Computed values

monoclinic Se₂S in C2, no. 5 / MGGAC / computed smallest direct gap 2.705 eV
Na3WO3F3 in R3 / r2SCAN+D3(BJ)-ATM / computed smallest direct gap 5.242 eV
AlBN2 in P-4m2 / r2SCAN / computed smallest direct gap 3.692 eV
rhombohedral Cd₄PbS₄Se in R3m, no. 160 / HISS / computed smallest direct gap 2.401 eV